Q: What does DFT-r2SCAN give for Ti3Cr2Si2C7 in R3m?
A: The density of states N(E) averaged over approximately E_F ± 0.4 eV is 0.176 states/eV per atom, the spin polarization around the Fermi energy is 29.98 % and the largest local magnetic moment (spin contribution) is 1.956 μB.

Task: estimate the MS0 result for TaWN2 in P-6.
Answer: density of states N(E) averaged over approximately E_F ± 0.4 eV 0.432 states/eV per atom

Task: estimate the WC result for La6Sn2ON in Fm-3m.
Answer: density of states N(E) averaged over approximately E_F ± 0.4 eV 0.777 states/eV per atom and La3SnO–La3SnN mixing energy (Pm-3m endmembers as reference) -13.29 meV/atom

Task: estimate the DFT-PBEsol result for Na2NiPd2 in C2/m.
Answer: density of states N(E) averaged over approximately E_F ± 0.4 eV 1.143 states/eV per atom, spin polarization around the Fermi energy -34.95 %, maximum zone-centre vibrational frequency of the computational cell 290.8 cm⁻¹, largest local magnetic moment (spin contribution) 0.443 μB and Na2Pd3–Na2Ni3 mixing energy (Immm endmembers as reference) -9.868 meV/atom

Q: What does AM05 give for Ir4CuPd5 in P2/m?
A: The density of states N(E) averaged over approximately E_F ± 0.4 eV is 1.134 states/eV per atom.

Task: estimate the DFT-r2SCAN result for YZrP in Fmmm.
Answer: density of states N(E) averaged over approximately E_F ± 0.4 eV 0.771 states/eV per atom and maximum zone-centre vibrational frequency of the computational cell 279.3 cm⁻¹

Task: estimate the DFT-PBEsol result for Fe2CoSi in C2/m (remark: doubtful: it relaxed to a cell whose proportions differ from the given one's by over 8%).
Answer: density of states N(E) averaged over approximately E_F ± 0.4 eV 0.982 states/eV per atom, spin polarization around the Fermi energy -37.28 %, maximum zone-centre vibrational frequency of the computational cell 363.2 cm⁻¹ and largest local magnetic moment (spin contribution) 2.105 μB

Q: What does DFT-PBEsol give for Au4In7Cu in P-43m?
A: The density of states N(E) averaged over approximately E_F ± 0.4 eV is 0.379 states/eV per atom.